Computed values

Within PBEsol, B19 RhMo is found to have an electronic density of states near the Fermi level (within about 0.2 eV) of 0.771 states/eV per atom and a mean Fermi speed of 5.168 10⁵ m/s.
The (010) surface of ScPtGa (Pnma) (8.7 Å film) was studied in LDA, where its electronic density of states near the Fermi level (within about 0.2 eV) equals 0.549 states/eV per atom.
Within r2SCAN, tetragonal RuWTa₄(110) (No. 123) (9.0 Å thick film) is found to have an electronic density of states near the Fermi level (within about 0.2 eV) of 0.758 states/eV per atom.
hexagonal NiPdCo₂(112̄0) (No. 187) (7.7 Å thick film) was studied in rMS-RPBEl, where its electronic density of states near the Fermi level (within about 0.2 eV) equals 0.870 states/eV per atom, its spin polarisation near the Fermi level equals -69.48 % and its maximum spin magnetic moment on a single atom equals 2.044 Bohr magnetons.
tetragonal GaPtZr₄(100) (No. 97) (6.7 Å thick film) was studied in HSE06, where its electronic density of states near the Fermi level (within about 0.2 eV) equals 0.698 states/eV per atom.
The (001) surface of Mg8AuAl2 (Immm) (14.3 Å film) was studied in BEEF-vdW (remark: doubtful), where its electronic density of states near the Fermi level (within about 0.2 eV) equals 0.411 states/eV per atom.
Within LDA, tetragonal NiPt₂W(100) (No. 139) (9.5 Å thick film) is found to have an electronic density of states near the Fermi level (within about 0.2 eV) of 0.744 states/eV per atom.
Within TASK, monoclinic K₂BF₆ (No. 8) is found to have an electronic density of states near the Fermi level (within about 0.2 eV) of 0.521 states/eV per atom.